DFT results

| Formula | System | Functional | Remark | Desorption energy E_des of the volatile product [eV] |
|---|---|---|---|---|
| α-quartz SiO₂(0001) with a geminal silanol density of 9.7 nm⁻² | etch step (*O)2Si(OH)2 + H2O(g) + H2O(g) → (*O)Si(OH)3 + *OH + H2O(g) (H2O breaking the Si-O back bond, with a second H2O as the proton's relay), 1.44 nm² cell | HSE06-D3(BJ)//r2SCAN+rVV10 | not checked against measurements; a better way to the gas may need less | 0.59 |